DFT results

Rb5AgO2Te (space group P4/mmm) | PBEsol (remark: without LO-TO splitting) | highest zone-center phonon: 526 cm-1
Na₂HfI₆ (space group R3̄) | HSE06+D3 (remark: without LO-TO splitting) | highest zone-center phonon: 165 cm-1
RhPdCuAl (space group F4̄3m), at 6 GPa | HSE06 (remark: without LO-TO splitting) | highest zone-center phonon: 296 cm-1
Ir₂In₃ (space group P3̄m1) | r2SCAN (remark: without LO-TO splitting) | highest zone-center phonon: 195 cm-1